Relaxed structures from a DFT study of Me-amd adsorbed on Si-terminated NiSi2(111) precovered with 15.6 Ni per nm²

They can include metastable forms and reference structures, such as a clean host or a free molecule. Learned potentials proposed many of the starting structures, and made any amorphous part.

A slab (C4H9N2Ni54Si72), relaxed in rev-vdW-DF2 with the first 54 atoms held:
141
Lattice="11.5344 0 0 -5.7672 9.9891 0 0 0 30" pbc="T T F"
Si 0 2.22 6
Si 3.845 2.22 6
Si 7.69 2.22 6
Si -1.922 5.55 6
Si 1.922 5.55 6
Si 5.767 5.55 6
Si -3.845 8.879 6
Si 0 8.879 6
Si 3.845 8.879 6
Ni 1.922 1.11 6.785
Ni 5.767 1.11 6.785
Ni 9.612 1.11 6.785
Ni 0 4.44 6.785
Ni 3.845 4.44 6.785
Ni 7.69 4.44 6.785
Ni -1.922 7.769 6.785
Ni 1.922 7.769 6.785
Ni 5.767 7.769 6.785
Si 0 0 7.57
Si 3.845 0 7.57
Si 7.69 0 7.57
Si -1.922 3.33 7.57
Si 1.922 3.33 7.57
Si 5.767 3.33 7.57
Si -3.845 6.659 7.57
Si 0 6.659 7.57
Si 3.845 6.659 7.57
Si 1.922 1.11 9.139
Si 5.767 1.11 9.139
Si 9.612 1.11 9.139
Si 0 4.44 9.139
Si 3.845 4.44 9.139
Si 7.69 4.44 9.139
Si -1.922 7.769 9.139
Si 1.922 7.769 9.139
Si 5.767 7.769 9.139
Ni 0 0 9.924
Ni 3.845 0 9.924
Ni 7.69 0 9.924
Ni -1.922 3.33 9.924
Ni 1.922 3.33 9.924
Ni 5.767 3.33 9.924
Ni -3.845 6.659 9.924
Ni 0 6.659 9.924
Ni 3.845 6.659 9.924
Si 0 2.22 10.709
Si 3.845 2.22 10.709
Si 7.69 2.22 10.709
Si -1.922 5.55 10.709
Si 1.922 5.55 10.709
Si 5.767 5.55 10.709
Si -3.845 8.879 10.709
Si 0 8.879 10.709
Si 3.845 8.879 10.709
Si -1.909 3.327 12.289
Si 1.931 3.328 12.288
Si 5.785 3.321 12.283
Si -3.827 6.648 12.294
Si 0.009 6.652 12.278
Si 3.851 6.65 12.289
Si -5.757 9.985 12.285
Si -1.905 9.979 12.289
Si 1.935 9.982 12.29
Ni 0.008 2.213 13.039
Ni 3.867 2.216 13.032
Ni 7.699 2.219 13.041
Ni 1.918 5.55 13.047
Ni 5.778 5.532 13.037
Ni -3.837 8.876 13.033
Ni 0.016 8.863 13.043
Ni 3.862 8.872 13.037
Ni -1.896 5.542 13.053
Si 1.939 1.115 13.907
Si 5.785 1.089 13.922
Si 9.613 1.103 13.922
Si 3.838 4.44 13.917
Si 7.717 4.443 13.934
Si -1.913 7.761 13.925
Si 1.942 7.773 13.948
Si 5.778 7.75 13.917
Si 0.011 4.423 13.979
Si -0.006 2.18 15.387
Si 3.89 2.218 15.373
Si 7.691 2.235 15.398
Si 5.773 5.517 15.385
Si -1.864 5.552 15.427
Si 1.907 5.579 15.395
Si 0.007 8.834 15.404
Si -3.865 8.894 15.372
Si 3.887 8.875 15.394
Ni 1.959 1.131 16.142
Ni 5.799 1.059 16.158
Ni 9.591 1.097 16.164
Ni 3.818 4.443 16.153
Ni 7.74 4.462 16.172
Ni 5.786 7.723 16.157
Ni -1.955 7.784 16.163
Ni 1.972 7.8 16.208
Ni 0.043 4.373 16.256
Ni -0.007 2.183 17.607
Ni 3.894 2.221 17.585
Ni 7.692 2.234 17.62
Ni 5.775 5.504 17.602
Ni 1.869 5.611 17.602
Ni 0.026 8.786 17.636
Ni -3.877 8.905 17.581
Ni 3.872 8.868 17.623
Ni -1.821 5.566 17.661
Si 1.928 3.336 17.95
Si -3.833 6.645 18.03
Si 3.865 6.639 18.13
Si -1.903 9.982 18.076
Si 1.932 9.971 18.092
Si -1.892 3.338 18.158
Si 5.788 3.318 18.306
Si 5.769 9.981 18.294
Ni 1.952 1.128 18.683
Ni 5.781 1.074 18.704
Ni 9.604 1.108 18.729
Ni 3.824 4.429 18.672
Ni 7.725 4.456 18.722
Si -0.001 6.679 18.677
Ni 5.79 7.737 18.72
Ni -1.987 7.797 18.691
Ni 0.065 4.393 18.886
Ni 2.026 7.776 18.864
N 0.757 6.989 20.39
H -0.178 8.856 20.61
N 0.779 4.676 20.656
H 0.568 2.636 21.06
C 1.136 5.852 21.103
C 0.321 8.116 21.248
H 2.223 3.244 21.281
C 1.155 3.487 21.425
H 1.172 8.613 21.738
H -0.393 7.766 22.013
H 2.72 5.253 22.424
C 1.944 6.028 22.358
H 2.436 7.006 22.368
H 0.958 3.62 22.501
H 1.316 5.947 23.261

A slab (C4H9N2Ni54Si72), relaxed in rev-vdW-DF2 with the first 54 atoms held:
141
Lattice="11.5344 0 0 -5.7672 9.9891 0 0 0 30" pbc="T T F"
Si 0 2.22 6
Si 3.845 2.22 6
Si 7.69 2.22 6
Si -1.922 5.55 6
Si 1.922 5.55 6
Si 5.767 5.55 6
Si -3.845 8.879 6
Si 0 8.879 6
Si 3.845 8.879 6
Ni 1.922 1.11 6.785
Ni 5.767 1.11 6.785
Ni 9.612 1.11 6.785
Ni 0 4.44 6.785
Ni 3.845 4.44 6.785
Ni 7.69 4.44 6.785
Ni -1.922 7.769 6.785
Ni 1.922 7.769 6.785
Ni 5.767 7.769 6.785
Si 0 0 7.57
Si 3.845 0 7.57
Si 7.69 0 7.57
Si -1.922 3.33 7.57
Si 1.922 3.33 7.57
Si 5.767 3.33 7.57
Si -3.845 6.659 7.57
Si 0 6.659 7.57
Si 3.845 6.659 7.57
Si 1.922 1.11 9.139
Si 5.767 1.11 9.139
Si 9.612 1.11 9.139
Si 0 4.44 9.139
Si 3.845 4.44 9.139
Si 7.69 4.44 9.139
Si -1.922 7.769 9.139
Si 1.922 7.769 9.139
Si 5.767 7.769 9.139
Ni 0 0 9.924
Ni 3.845 0 9.924
Ni 7.69 0 9.924
Ni -1.922 3.33 9.924
Ni 1.922 3.33 9.924
Ni 5.767 3.33 9.924
Ni -3.845 6.659 9.924
Ni 0 6.659 9.924
Ni 3.845 6.659 9.924
Si 0 2.22 10.709
Si 3.845 2.22 10.709
Si 7.69 2.22 10.709
Si -1.922 5.55 10.709
Si 1.922 5.55 10.709
Si 5.767 5.55 10.709
Si -3.845 8.879 10.709
Si 0 8.879 10.709
Si 3.845 8.879 10.709
Si -1.911 3.331 12.293
Si 1.938 3.327 12.292
Si 5.78 3.323 12.28
Si 3.856 6.648 12.292
Si -3.827 6.651 12.289
Si 0.012 6.653 12.278
Si -5.751 9.981 12.28
Si -1.905 9.978 12.289
Si 1.927 9.979 12.293
Ni 0.013 2.204 13.03
Ni 3.871 2.22 13.038
Ni 7.69 2.22 13.038
Ni 1.924 5.549 13.046
Ni 5.781 5.528 13.038
Ni -3.835 8.874 13.036
Ni 3.866 8.877 13.03
Ni -1.897 5.559 13.054
Ni 0.005 8.854 13.053
Si 1.953 1.11 13.907
Si 5.779 1.079 13.928
Si 9.607 1.113 13.909
Si 0.011 4.423 13.927
Si 3.839 4.444 13.928
Si 7.723 4.446 13.929
Si 5.782 7.744 13.907
Si 1.943 7.769 13.927
Si -1.925 7.771 13.986
Si 0.011 2.159 15.371
Si 3.902 2.234 15.388
Si 7.661 2.237 15.387
Si 5.785 5.495 15.388
Si -1.854 5.575 15.422
Si 1.881 5.574 15.418
Si 0.013 8.809 15.421
Si -3.877 8.898 15.377
Si 3.904 8.902 15.371
Ni 1.985 1.131 16.143
Ni 9.577 1.131 16.148
Ni 5.781 7.706 16.143
Ni 5.788 1.028 16.168
Ni 0.02 4.357 16.169
Ni 3.799 4.468 16.166
Ni 7.772 4.463 16.169
Ni 2.005 7.795 16.169
Ni -1.979 7.804 16.27
Ni 0.012 2.147 17.584
Ni 3.91 2.236 17.604
Ni 7.656 2.241 17.605
Ni 5.788 5.488 17.605
Ni -3.884 8.903 17.59
Ni 3.916 8.908 17.584
Ni -1.79 5.615 17.653
Ni 1.824 5.608 17.661
Ni 0.011 8.734 17.652
Si -1.915 3.329 18.032
Si 1.944 3.333 18.032
Si 3.855 6.641 18.031
Si -3.807 6.655 18.025
Si -1.899 9.961 18.02
Si 1.928 9.986 18.034
Si 5.786 3.32 18.403
Si -5.751 9.981 18.379
Ni 1.97 1.124 18.688
Ni 5.777 1.054 18.704
Ni 9.595 1.122 18.711
Ni 0.006 4.335 18.706
Ni 3.828 4.451 18.713
Ni 7.744 4.461 18.705
Ni 5.78 7.724 18.689
Ni 2.018 7.819 18.706
Si 0.019 6.65 18.897
Ni -1.983 7.807 18.876
H 1.87 5.582 20.745
N 0.068 6.636 20.751
N -1.928 7.793 20.781
H -3.738 8.833 20.783
C -0.937 7.227 21.446
C 1.169 6.001 21.478
C -3.022 8.436 21.511
H 0.816 5.177 22.119
H 1.721 6.725 22.1
H -2.663 9.279 22.125
H -3.56 7.721 22.157
C -0.87 7.208 22.949
H -0.844 6.173 23.319
H 0.053 7.697 23.297
H -1.721 7.716 23.407

A slab (C4H9N2Ni54Si72), relaxed in rev-vdW-DF2 with the first 54 atoms held:
141
Lattice="11.5344 0 0 -5.7672 9.9891 0 0 0 30" pbc="T T F"
Si 0 2.22 6
Si 3.845 2.22 6
Si 7.69 2.22 6
Si -1.922 5.55 6
Si 1.922 5.55 6
Si 5.767 5.55 6
Si -3.845 8.879 6
Si 0 8.879 6
Si 3.845 8.879 6
Ni 1.922 1.11 6.785
Ni 5.767 1.11 6.785
Ni 9.612 1.11 6.785
Ni 0 4.44 6.785
Ni 3.845 4.44 6.785
Ni 7.69 4.44 6.785
Ni -1.922 7.769 6.785
Ni 1.922 7.769 6.785
Ni 5.767 7.769 6.785
Si 0 0 7.57
Si 3.845 0 7.57
Si 7.69 0 7.57
Si -1.922 3.33 7.57
Si 1.922 3.33 7.57
Si 5.767 3.33 7.57
Si -3.845 6.659 7.57
Si 0 6.659 7.57
Si 3.845 6.659 7.57
Si 1.922 1.11 9.139
Si 5.767 1.11 9.139
Si 9.612 1.11 9.139
Si 0 4.44 9.139
Si 3.845 4.44 9.139
Si 7.69 4.44 9.139
Si -1.922 7.769 9.139
Si 1.922 7.769 9.139
Si 5.767 7.769 9.139
Ni 0 0 9.924
Ni 3.845 0 9.924
Ni 7.69 0 9.924
Ni -1.922 3.33 9.924
Ni 1.922 3.33 9.924
Ni 5.767 3.33 9.924
Ni -3.845 6.659 9.924
Ni 0 6.659 9.924
Ni 3.845 6.659 9.924
Si 0 2.22 10.709
Si 3.845 2.22 10.709
Si 7.69 2.22 10.709
Si -1.922 5.55 10.709
Si 1.922 5.55 10.709
Si 5.767 5.55 10.709
Si -3.845 8.879 10.709
Si 0 8.879 10.709
Si 3.845 8.879 10.709
Si -1.908 3.325 12.297
Si 1.934 3.322 12.284
Si 5.778 3.322 12.288
Si -3.832 6.655 12.284
Si 0.011 6.653 12.284
Si 3.855 6.651 12.288
Si -5.753 9.983 12.284
Si -1.91 9.983 12.284
Si 1.934 9.983 12.288
Ni 0.022 2.208 13.045
Ni 3.852 2.215 13.041
Ni 7.699 2.212 13.044
Ni 1.929 5.54 13.037
Ni 5.783 5.539 13.038
Ni -1.911 5.556 13.046
Ni -3.83 8.876 13.039
Ni 0.011 8.868 13.04
Ni 3.856 8.877 13.037
Si 5.771 1.1 13.924
Si 9.628 1.111 13.929
Si 0.002 4.429 13.927
Si 3.853 4.441 13.92
Si 7.71 4.434 13.93
Si 1.938 7.758 13.919
Si 5.774 7.759 13.913
Si 1.94 1.104 13.967
Si -1.909 7.77 13.968
Si 0.03 2.205 15.404
Si 3.859 2.247 15.385
Si 7.69 2.207 15.401
Si 1.907 5.531 15.39
Si 5.797 5.525 15.39
Si -1.908 5.564 15.406
Si -3.851 8.864 15.362
Si 0.041 8.858 15.384
Si 3.855 8.892 15.389
Ni 1.973 1.093 16.241
Ni 5.759 1.088 16.163
Ni 9.636 1.121 16.171
Ni -0.009 4.416 16.168
Ni 7.731 4.426 16.172
Ni 3.853 4.466 16.159
Ni 1.966 7.74 16.158
Ni 5.757 7.741 16.15
Ni -1.9 7.795 16.242
Ni -3.877 8.848 17.548
Ni 0.06 2.191 17.633
Ni 3.85 2.248 17.602
Ni 7.694 2.211 17.623
Ni 1.912 5.531 17.611
Ni 5.783 5.523 17.613
Ni -1.904 5.597 17.635
Ni 0.036 8.848 17.601
Ni 3.845 8.886 17.611
Si -1.902 9.987 17.857
Si -1.894 3.332 18.117
Si 3.847 6.646 18.103
Si 1.937 3.296 18.208
Si 5.782 3.322 18.25
Si -3.831 6.651 18.162
Si -0.009 6.668 18.217
Si -5.756 9.985 18.166
Si 1.936 9.983 18.235
Ni 5.753 1.087 18.69
Ni 9.633 1.118 18.724
Ni 0.009 4.432 18.721
Ni 3.844 4.439 18.728
Ni 7.719 4.437 18.725
Ni 1.934 7.752 18.726
Ni 5.769 7.757 18.689
Ni 2.026 0.963 18.873
Ni -1.986 7.915 18.874
N 2.319 0.477 20.689
N -2.258 8.413 20.69
H 0.959 2.058 20.911
H -1.562 6.448 20.916
C -2.78 9.482 21.309
C 1.671 1.495 21.528
C -1.694 7.347 21.53
H 2.398 2.221 21.935
H -0.702 7.618 21.935
H 1.104 1.048 22.361
H -2.363 7.078 22.365
C -2.6 9.588 22.814
H 3.206 0.644 23.135
H -1.673 9.103 23.136
H -3.434 9.104 23.349

A slab (C4H9N2Ni54Si72), relaxed in rev-vdW-DF2 with the first 54 atoms held:
141
Lattice="11.5344 0 0 -5.7672 9.9891 0 0 0 30" pbc="T T F"
Si 0 2.22 6
Si 3.845 2.22 6
Si 7.69 2.22 6
Si -1.922 5.55 6
Si 1.922 5.55 6
Si 5.767 5.55 6
Si -3.845 8.879 6
Si 0 8.879 6
Si 3.845 8.879 6
Ni 1.922 1.11 6.785
Ni 5.767 1.11 6.785
Ni 9.612 1.11 6.785
Ni 0 4.44 6.785
Ni 3.845 4.44 6.785
Ni 7.69 4.44 6.785
Ni -1.922 7.769 6.785
Ni 1.922 7.769 6.785
Ni 5.767 7.769 6.785
Si 0 0 7.57
Si 3.845 0 7.57
Si 7.69 0 7.57
Si -1.922 3.33 7.57
Si 1.922 3.33 7.57
Si 5.767 3.33 7.57
Si -3.845 6.659 7.57
Si 0 6.659 7.57
Si 3.845 6.659 7.57
Si 1.922 1.11 9.139
Si 5.767 1.11 9.139
Si 9.612 1.11 9.139
Si 0 4.44 9.139
Si 3.845 4.44 9.139
Si 7.69 4.44 9.139
Si -1.922 7.769 9.139
Si 1.922 7.769 9.139
Si 5.767 7.769 9.139
Ni 0 0 9.924
Ni 3.845 0 9.924
Ni 7.69 0 9.924
Ni -1.922 3.33 9.924
Ni 1.922 3.33 9.924
Ni 5.767 3.33 9.924
Ni -3.845 6.659 9.924
Ni 0 6.659 9.924
Ni 3.845 6.659 9.924
Si 0 2.22 10.709
Si 3.845 2.22 10.709
Si 7.69 2.22 10.709
Si -1.922 5.55 10.709
Si 1.922 5.55 10.709
Si 5.767 5.55 10.709
Si -3.845 8.879 10.709
Si 0 8.879 10.709
Si 3.845 8.879 10.709
Si -1.91 3.322 12.282
Si 1.934 3.322 12.283
Si 5.779 3.324 12.283
Si -3.833 6.65 12.283
Si 0.011 6.647 12.283
Si 3.856 6.65 12.298
Si -5.755 9.985 12.288
Si -1.91 9.984 12.288
Si 1.936 9.984 12.284
Ni 0.015 2.218 13.046
Ni 3.855 2.219 13.037
Ni 7.699 2.215 13.039
Ni -1.912 5.538 13.043
Ni 1.923 5.533 13.046
Ni 5.79 5.538 13.046
Ni -3.837 8.87 13.037
Ni 0.019 8.868 13.033
Ni 3.857 8.88 13.043
Si 1.942 1.101 13.921
Si 5.768 1.101 13.911
Si 9.624 1.115 13.938
Si 3.859 4.441 13.928
Si -1.909 7.771 13.909
Si 1.943 7.752 13.922
Si 5.772 7.757 13.927
Si 0.003 4.429 13.975
Si 7.704 4.426 13.967
Si 0.049 2.196 15.387
Si 3.854 2.247 15.397
Si 7.666 2.196 15.374
Si 1.923 5.52 15.4
Si 5.801 5.532 15.404
Si -1.923 5.577 15.366
Si -3.86 8.852 15.388
Si 0.044 8.859 15.377
Si 3.855 8.895 15.397
Ni 5.742 1.081 16.149
Ni -1.9 7.807 16.146
Ni 1.982 1.07 16.16
Ni 9.63 1.143 16.185
Ni 7.731 4.407 16.241
Ni 3.872 4.459 16.171
Ni 1.963 7.735 16.163
Ni 5.757 7.745 16.17
Ni -0.024 4.42 16.251
Ni 0.067 2.206 17.595
Ni 3.861 2.245 17.625
Ni 7.663 2.191 17.577
Ni 1.915 5.506 17.619
Ni 5.826 5.516 17.63
Ni -1.916 5.575 17.557
Ni -3.851 8.857 17.61
Ni 0.037 8.871 17.595
Ni 3.86 8.901 17.618
Si -1.905 3.321 17.789
Si 0.019 6.631 18.124
Si 3.863 6.646 18.075
Si -1.907 9.985 18.076
Si -3.831 6.634 18.212
Si -5.753 9.983 18.223
Si 1.944 9.979 18.222
Si 1.931 3.331 18.293
Si 5.808 3.335 18.254
Ni 1.952 1.093 18.724
Ni 5.773 1.097 18.712
Ni 9.637 1.152 18.731
Ni 3.868 4.453 18.733
Ni 1.942 7.746 18.709
Ni 5.769 7.75 18.726
Ni -1.897 7.772 18.688
Ni -0.052 4.394 18.883
Ni 7.794 4.396 18.898
H 9.808 2.196 20.218
N 8.705 4.045 20.579
N -0.585 4.716 20.757
H 8.116 2.069 20.892
C 9.026 2.679 20.917
C -1.879 4.969 20.916
H -1.913 7.138 20.897
H 0.384 6.601 21.107
H 1.383 5.149 21.338
H -3.453 6.344 21.401
C 0.374 5.557 21.478
C -2.361 6.283 21.456
H 9.509 2.61 21.905
H -2.047 6.403 22.506
H 0.15 5.574 22.558

A slab (C4H9N2Ni54Si72), relaxed in rev-vdW-DF2 with the first 54 atoms held:
141
Lattice="11.5344 0 0 -5.7672 9.9891 0 0 0 30" pbc="T T F"
Si 0 2.22 6
Si 3.845 2.22 6
Si 7.69 2.22 6
Si -1.922 5.55 6
Si 1.922 5.55 6
Si 5.767 5.55 6
Si -3.845 8.879 6
Si 0 8.879 6
Si 3.845 8.879 6
Ni 1.922 1.11 6.785
Ni 5.767 1.11 6.785
Ni 9.612 1.11 6.785
Ni 0 4.44 6.785
Ni 3.845 4.44 6.785
Ni 7.69 4.44 6.785
Ni -1.922 7.769 6.785
Ni 1.922 7.769 6.785
Ni 5.767 7.769 6.785
Si 0 0 7.57
Si 3.845 0 7.57
Si 7.69 0 7.57
Si -1.922 3.33 7.57
Si 1.922 3.33 7.57
Si 5.767 3.33 7.57
Si -3.845 6.659 7.57
Si 0 6.659 7.57
Si 3.845 6.659 7.57
Si 1.922 1.11 9.139
Si 5.767 1.11 9.139
Si 9.612 1.11 9.139
Si 0 4.44 9.139
Si 3.845 4.44 9.139
Si 7.69 4.44 9.139
Si -1.922 7.769 9.139
Si 1.922 7.769 9.139
Si 5.767 7.769 9.139
Ni 0 0 9.924
Ni 3.845 0 9.924
Ni 7.69 0 9.924
Ni -1.922 3.33 9.924
Ni 1.922 3.33 9.924
Ni 5.767 3.33 9.924
Ni -3.845 6.659 9.924
Ni 0 6.659 9.924
Ni 3.845 6.659 9.924
Si 0 2.22 10.709
Si 3.845 2.22 10.709
Si 7.69 2.22 10.709
Si -1.922 5.55 10.709
Si 1.922 5.55 10.709
Si 5.767 5.55 10.709
Si -3.845 8.879 10.709
Si 0 8.879 10.709
Si 3.845 8.879 10.709
Si -1.915 3.323 12.284
Si 1.935 3.33 12.291
Si 5.783 3.325 12.284
Si -3.833 6.648 12.284
Si 0.011 6.653 12.287
Si 3.857 6.653 12.287
Si -5.761 9.981 12.282
Si -1.906 9.981 12.282
Si 1.933 9.977 12.3
Ni 0.001 2.212 13.034
Ni 3.869 2.211 13.034
Ni 7.702 2.219 13.049
Ni -1.911 5.539 13.042
Ni 5.778 5.541 13.041
Ni 1.935 5.558 13.046
Ni -3.834 8.874 13.023
Ni 0.002 8.864 13.052
Ni 3.864 8.864 13.051
Si 1.933 1.123 13.892
Si 5.79 1.09 13.934
Si 9.613 1.09 13.933
Si 0.027 4.432 13.92
Si 3.84 4.431 13.919
Si -1.916 7.757 13.945
Si 5.782 7.758 13.944
Si 7.699 4.44 13.961
Si 1.933 7.78 13.953
Si -3.833 8.921 15.326
Si -0.024 2.2 15.383
Si 3.894 2.196 15.382
Si 7.703 2.224 15.402
Si -1.859 5.522 15.377
Si 5.725 5.526 15.376
Si 1.936 5.605 15.421
Si 3.881 8.847 15.429
Si -0.016 8.85 15.43
Ni 1.938 1.167 16.126
Ni 5.812 1.069 16.178
Ni 9.603 1.067 16.176
Ni 0.077 4.406 16.161
Ni 3.802 4.402 16.159
Ni 7.704 4.469 16.224
Ni -1.952 7.74 16.203
Ni 5.83 7.744 16.203
Ni 1.935 7.826 16.206
Ni -3.831 8.959 17.495
Ni -0.016 2.209 17.603
Ni 3.88 2.208 17.602
Ni 7.705 2.254 17.624
Ni -1.84 5.531 17.581
Ni 5.707 5.532 17.578
Si -3.832 6.635 17.585
Ni 1.938 5.613 17.656
Ni -0.062 8.811 17.679
Ni 3.93 8.809 17.678
Si 1.935 3.348 18.04
Si 1.935 9.966 18.079
Si 5.796 3.332 18.2
Si 9.607 3.334 18.22
Si -5.752 9.962 18.195
Si -1.913 9.967 18.209
Si -0.045 6.677 18.401
Si 3.92 6.678 18.416
Ni 1.931 1.132 18.67
Ni 5.791 1.094 18.712
Ni 9.612 1.091 18.715
Ni 0.022 4.428 18.72
Ni 3.849 4.428 18.719
Ni 7.695 4.587 18.773
Ni 1.936 7.785 18.764
Ni -2.189 7.702 18.864
Ni 6.069 7.688 18.87
N -3.817 7.516 20.326
H -3.93 9.615 20.415
N 7.738 5.157 20.593
H 7.626 3.087 20.885
C 7.789 6.369 21.104
C -3.834 8.771 21.113
C 7.778 3.991 21.486
H -2.903 8.929 21.683
H -4.694 8.816 21.803
H 8.755 3.894 21.988
H 6.978 4.026 22.244
C -3.596 6.549 22.598
H -2.754 7.219 22.82
H 7.037 7.014 23.026
H 8.113 5.605 23.116
